Computed values

Calculations on a neutral Sc-on-Bi antisite (Sc(Bi)) in Bi1 Cu2 Sc2 (P4/mbm) (30 atoms per supercell) with SG4 yield a N(E) within ~0.4 eV of E_F of 0.697 states/eV per atom.
Calculations on a Zn-for-Ni substitution (Zn(Ni)) (5-fold site) in Ni2 Si3 Ti1 (I4/mmm) (1/16 substitution) with hybrid DFT (HSE06) yield a N(E) within ~0.4 eV of E_F of 0.309 states/eV per atom.
With hybrid DFT (HSE06), we obtain for a neutral Au-on-Cu antisite (Au(Cu)) (4-fold site) in As4 Au1 Ba2 Cu3 (P-4m2) (40 atoms per supercell) a N(E) within ~0.4 eV of E_F of 0.311 states/eV per atom.
Calculations on Ag3 Ni3 Sn2 (Pmm2) with DFT (r2SCAN) yield a N(E) within ~0.4 eV of E_F of 0.588 states/eV per atom.